First-principles data

With PET-OMat-S (machine-learned potential), we obtain for orthorhombic MnPd₇ (space group Cmmm) a minimum optical phonon frequency ω_min at the Γ point (imaginary modes negative) of 88.25 cm-1.